At the optB86b-vdW level, Mg2TaN3 in #36 (remark: doubtful: it includes the strain energy of another functional's geometry) shows a relative energy E_rel (reference: C2/c structure) of 56.16 meV atom⁻¹.